Simulation summary

## Si₀.₅Ge₀.₅(100)-p(2×2) (bare surface, buckled dimers), (tert-butyl)phosphine adsorbed, in-plane cell area 1.22 nm², pressure of the gas 10 Pa
transition-state theory on HSE06-D3(BJ)//r2SCAN+rVV10 results
remark: not checked against measurements; one random arrangement of the alloy
log10 of the equilibrium fractional coverage by the intact molecule, ignoring reactions (250 °C): 0.0

## single Ru atom on freestanding 1H-MoTe₂ monolayer with one Te vacancy in the top Te layer, at the saddle point for penetration through the sheet
r2SCAN+rVV10 results
height above the sheet's mid-plane: -2.52 Å
Bader charge of Ru: -0.20 e
Hirshfeld moment of Ru: 0.55 μB
net spin moment: 0 μB
shortest Ru-Te distance: 2.45 Å
shortest Ru-Mo distance: 2.62 Å

## unsupported 8-cation-layer ZrO₂ (-101) slab cleaved from the monoclinic P21/c phase, p(1×2) cell, clean slab
r2SCAN+rVV10 results
remark: not checked against measurements
polar displacement of the cations relative to the anions in the film's middle (in-plane magnitude): 0.040 Å
polar displacement of the cations relative to the anions in the film's middle (out-of-plane magnitude): 0.000 Å

## a-InGaZnO₄ at a low density of 4.75 g/cm³, Zn atom (bonded to 4 O; 3.78 Å from the defect) at an O vacancy (charge 0; the missing O was bonded to 3 In and 1 Ga; nearest metals In at 2.0 Å, Ga at 2.0 Å, In at 2.2 Å, In at 2.5 Å and Zn at 3.5 Å)
r2SCAN meta-GGA results
remark: such values missed their lab check; a learned potential made the glass
quadrupole coupling C_Q of ⁶⁷Zn: 30.4 MHz
field-gradient asymmetry η: 0.65

## In-Ga-Zn oxide (amorphous, 10:1:1 metal atomic ratio), O atom (bonded to 3 In; to 4 In without the defect; 2.26 Å from the defect) at an O vacancy (charge +2; the missing O was bonded to 3 In and 1 Zn; nearest metals Zn at 2.1 Å, In at 2.2 Å, In at 2.3 Å, In at 2.3 Å and Ga at 3.4 Å)
LAK on r2SCAN geometries results
remark: such values missed their lab check; a learned potential made the glass
quadrupole coupling C_Q of ¹⁷O: 3.49 MHz

## clean Ru(0001), tetrakis(dimethylamido)hafnium adsorbed on a full inhibitor layer of ethanol (bound by EtOH → C2H5O* + ½ H2; 5.7 per nm²), in-plane cell area 1.57 nm²
optB88-vdW//r2SCAN+rVV10 results
remark: not checked against measurements
molecular adsorption energy (negative if bound): -0.82 eV

## Ga on Sn's site in free-standing monolayer 1T-SnSe2
HSE06 hybrid DFT results
remark: a lower bound, as the guest's own compounds aren't counted; not checked against measurements
formation energy when neutral (Sn-rich, with Ga from solid Ga): 0.85 eV
formation energy when neutral (Se-rich, with Ga from solid Ga): -0.37 eV

## pair of neutral Li atoms in vacuum, best candidate found for the electronic ground state
scalar-relativistic r2SCAN results
highest occupied orbital energy (0.05 Å apart): -6.80 eV
highest occupied orbital energy (0.07 Å apart): -6.91 eV
highest occupied orbital energy (0.1 Å apart): -7.03 eV
highest occupied orbital energy (0.125 Å apart): -7.46 eV
highest occupied orbital energy (0.15 Å apart): -8.56 eV
highest occupied orbital energy (0.2 Å apart): -7.87 eV

## 4H-SiC, Bᵢ defect, polytype 4H, defect charge +2, total spin 1/2, point group close to C3v
PBEsol on HSE06 geometries results
net spin on all the B atoms: 0.37 electrons
net spin on all the C atoms: 0.35 electrons
net spin on all the Si atoms: 0.28 electrons

## gas-phase dissociative ionization e⁻ + SeH(NMe2) → Se(NMe2)⁺ + H + 2 e⁻
CCSD(T)//ωB97X-D3(BJ) results
remark: not checked against measurements
thermochemical threshold energy at 0 K: 10.36 eV

## GaAs, Cl(As) defect, ground-state configuration in each charge state
r2SCAN meta-GGA results
transition level above valence band (+2/0): 0.86 eV
pressure coefficient of the transition level's height above the valence band (+2/0): -33 meV/GPa
pressure coefficient of the transition level's depth below the conduction band (+2/0): 143 meV/GPa

## WOCl_ads on tungsten (110)
optB88-vdW//rev-vdW-DF2 results
remark: the same calculation in rev-vdW-DF2 missed its lab check on binding energies
harmonic free energy of adsorption at 10 Pa (200 °C): -5.05 eV
harmonic free energy of adsorption at 10 Pa (300 °C): -4.75 eV
harmonic free energy of adsorption at 10 Pa (400 °C): -4.45 eV

## an isolated pair of neutral Ag and W atoms, lowest electronic state found, spin-unrestricted
scalar-relativistic r2SCAN results
net number of unpaired spins (1.8 Å apart): 5
net number of unpaired spins (2 Å apart): 5
net number of unpaired spins (2.2 Å apart): 5
net number of unpaired spins (2.4 Å apart): 5

## a-SiO₂ with a surface OH coverage of 4.1 per nm², reaction O-H* + Ru(cymene)(chd) → O-Ru(cymene)(chd·H)* (Ru(cymene)(chd) = (1,3-cyclohexadiene)(p-cymene)ruthenium) at a full inhibitor layer of bis(dimethylamino)dimethylsilane (bound by SiMe2(NMe2)2 + H* → SiC4H12N* + C2H7N; 2.1 per nm²), in-plane cell area 1.45 nm², pressure of the gas 10 Pa
transition-state theory on HSE06-D3(BJ)//r2SCAN+rVV10 results
remark: not checked against measurements; an unconfirmed saddle; one patch of a glass that a learned potential made; the slab has a lower form; with estimated vibrations
Arrhenius activation energy of the reaction from the adsorbed state (250 °C): 1.86 eV
log10 of the rate constant of the reaction from the adsorbed state in s⁻¹ (250 °C): -6.0
log10 of the reverse rate constant in s⁻¹ (250 °C): 11.6
log10 of the forward rate per site in s⁻¹, ignoring the reverse reaction (250 °C): -13.7

## a-Ga-Zn-O (cation ratio Ga:Zn = 1:5), Zn atom (neighbours O at 1.96, 1.99, 2.00 and 2.02 Å; nearest metal Ga at 2.94 Å; 4.1 Å from the defect) at interstitial H (charge 0; as H on metal; nearest metals Zn at 1.7 Å, Zn at 1.7 Å, Zn at 2.4 Å, Ga at 3.0 Å and Ga at 3.3 Å)
LAK on r2SCAN geometries results
remark: a learned potential made the glass; the isotropic part lacks core polarization; this form is never the stable one in HSE06
isotropic ⁶⁷Zn hyperfine coupling: -7.9 MHz
principal ⁶⁷Zn hyperfine value (smallest in size): -6.4 MHz
principal ⁶⁷Zn hyperfine value (middle in size): -7.7 MHz
principal ⁶⁷Zn hyperfine value (largest in size): -9.8 MHz

## Ir(111), with a quarter layer of O in fcc hollows (2×2), C atom (bonded to 4 C) of intact adsorbed dicobalt hexacarbonyl tert-butylacetylene, coverage 0.98 per nm²
r2SCAN ΔSCF on r2SCAN+rVV10 geometries results
remark: not checked against measurements; at best metastable, as a reacted form is lower
core-level C 1s binding-energy shift (relative to C bonded to 4 C in gaseous CCTBA, after adding the adsorbate-free surface's work function): -0.46 eV
initial-state part of the C 1s shift (relative to C bonded to 4 C in gaseous CCTBA, after adding the adsorbate-free surface's work function): 0.96 eV
final-state (screening) part of the C 1s shift (relative to C bonded to 4 C in gaseous CCTBA, after adding the adsorbate-free surface's work function): -1.42 eV

## gaseous PH2(tBu), name: (tert-butyl)phosphine
binary-encounter-Bethe (BEB) theory on Hartree-Fock orbitals with an ωB97M-V threshold results
remark: not checked against measurements
total electron-impact ionization cross section at 70 eV: 14.8 Å²
total electron-impact ionization cross section at 100 eV: 14.3 Å²
total electron-impact ionization cross section at 200 eV: 11.1 Å²
total electron-impact ionization cross section at 500 eV: 6.38 Å²
total electron-impact ionization cross section at 1000 eV: 3.84 Å²

## amorphous indium gallium zinc oxide (In:Ga:Zn = 3:1:1 in atomic ratio) with interstitial hydrogen, 168-atom supercell, sample 2
HSE06 hybrid DFT results
remark: a learned potential made the glass; the activation energy is too high, to judge by measurements; the highest saddle's energy is only estimated
long-range migration barrier from the deepest site (charge +1): 1.46 eV

## pair of neutral Li and Te atoms in vacuum, lowest potential curve found, separated-atom asymptote set to zero
scalar-relativistic r2SCAN results
remark: not checked against measurements
interaction energy (1.4 Å apart): 7.501 eV
interaction energy (1.5 Å apart): 4.682 eV
interaction energy (1.6 Å apart): 2.616 eV
interaction energy (1.8 Å apart): 0.038 eV
interaction energy (2 Å apart): -1.546 eV

## [Au(C₂O₄)(H₂O)]- in aqueous media, linear, singlet, ligand bound by 1 carboxyl O; ligand, in any protonation state: oxalate
B3LYP-D4/C-PCM with 12 explicit outer waters results
mean bond length from Au to the ligand's carboxyl O: 2.039 Å
mean bond length from Au to water: 2.057 Å
number of hydrogen bonds donated to the outer waters: 2
number of hydrogen bonds accepted from the outer waters: 5

## the gas-phase dissociative electron attachment e⁻ + SiMe3I → SiMe3 + I⁻
B2GP-PLYP-D3(BJ)//ωB97X-D3(BJ) results
remark: not checked against measurements
thermochemical threshold energy at 0 K: 0.60 eV

## gas-phase reaction SnH3(OSiMe3) → SnH3 + OSiMe3
PBE0-D3(BJ) results
Sn-O distance to the leaving ligand in the reactant: 1.957 Å
total Wiberg-Mayer bond order to the leaving ligand: 0.72
relaxed force constant of the bond that breaks: 325 N/m
Bader charge on the leaving ligand in the reactant: -0.67 e
electronic dissociation energy to unrelaxed fragments: 395 kJ/mol

## wurtzite-type AlN with boron substituted on 16.7% of the cation sites, (0001) thin film under -3% biaxial strain, one quasirandom Al₄₀B₈N₄₈ supercell
r2SCAN+rVV10 results
volume per cation site: 18.34 Å³
c/a ratio: 1.688
mean internal parameter u: 0.3760
mean in-plane stress (positive if tensile): -17.2 GPa

## Si(100)-2×1:H, with a single H on every dimer atom, reaction HfI4 → HfI3* + I* (opening one of the surface's Si-Si bonds), in-plane cell area 1.18 nm²
rev-vdW-DF2//r2SCAN+rVV10 results
remark: not checked against measurements
reaction energy (from the separated reactants to the adsorbed products): 1.60 eV

## monoclinic HfO2 (P21/c), Sr on Hf's site, in its lowest form at each charge
r2SCAN meta-GGA results
remark: not checked against measurements
lowest principal value of the elastic dipole (positive if it expands the crystal) (charge -2, Fermi level at the valence band top): 12.9 eV
middle principal value of the elastic dipole (positive if it expands the crystal) (charge -2, Fermi level at the valence band top): 18.3 eV
highest principal value of the elastic dipole (positive if it expands the crystal) (charge -2, Fermi level at the valence band top): 26.6 eV

## transition state of the gas-phase reaction Hf(CH3)2Cp2 + C6H5OH → Hf(OC6H5)(CH3)Cp2 + CH4, singlet path; second reactant: a molecular model of a phenolic hydroxyl; surface modeled: an oxidised carbon mask, or a resist
ωB97X-D3(BJ) results
magnitude of the imaginary frequency: 726 cm-1
total Hirshfeld charge on the first reactant's atoms: 0.04 e

## In-Ga-Zn oxide (amorphous, 1:2:1 metal atomic ratio), O atom (bonded to 2 Ga and 1 Zn at 1.87 to 1.91 Å), defect-free, melt-quenched sample 2
r2SCAN meta-GGA results
remark: such values missed their lab check; a learned potential made the glass
quadrupole coupling C_Q of ¹⁷O: 5.30 MHz
field-gradient asymmetry η: 0.72

## amorphous In-Ga oxide (In:Ga = 1:1), O atom (bonded to 1 In and 2 Ga; 2.96 Å from the defect) at an O vacancy (charge +2; the missing O was bonded to 2 In and 1 Ga; nearest metals In at 2.2 Å, In at 2.2 Å, Ga at 2.3 Å, Ga at 3.5 Å and Ga at 3.5 Å)
r2SCAN meta-GGA results
remark: such values missed their lab check; a learned potential made the glass
quadrupole coupling C_Q of ¹⁷O: 6.15 MHz
field-gradient asymmetry η: 0.57

## wurtzite-type AlN with scandium substituted on 45.8% of the cation sites, stress-free, Al₂₆Sc₂₂N₄₈ SQS supercell, one configuration, monodomain
GGA-PBEsol results
remark: uncertain, as one strain is very soft; functionals disagree widely
piezoelectric constant d33: 240.8 pm/V

## MoO₂Cl₂ adsorbed on the Mo(110) surface precovered with 10.7 × 10^14 NH/cm², slab cell with a surface area of 1.12 nm²
RPBE//rev-vdW-DF2 results
remark: the same calculation in rev-vdW-DF2 missed its lab check on clean surfaces; the layer rearranges into a higher form than its reference, and a lower one may exist; it may split as it lands
change in adsorption energy from the clean surface (positive if weaker): 2.44 eV

## aqueous speciation reaction [HfF(OH)₃(H₂O)₂] + HF = [HfF₂(OH)₂(H₂O)₂] + H₂O
DLPNO-CCSD(T)/CBS//B3LYP-D4 plus ωB97M-V/SMD solvation with no outer waters results
remark: not checked against measurements, and ωB97M-V/SMD's mean absolute error on binding constants is 8.1 log units
log10 of the equilibrium constant at 25 °C: 11.1

## adsorbate-free (111) surface of CoSi₂ whose outermost trilayer is Si-Co-Si, reaction MoO2Cl2 → MoO2Cl* + Cl*, in-plane cell area 1.10 nm², pressure of the gas 10 Pa
transition-state theory on rev-vdW-DF2//r2SCAN+rVV10 results
remark: this method missed its lab check on sticking probabilities; a higher saddle may lie on the way; other bonds change too; the adsorbed molecule has a nearly broken bond
Arrhenius activation energy of the reaction from the adsorbed state (250 °C): 0.22 eV
log10 of the rate constant of the reaction from the adsorbed state in s⁻¹ (250 °C): 10.5
log10 of the forward rate per site in s⁻¹, ignoring the reverse reaction (250 °C): 4.2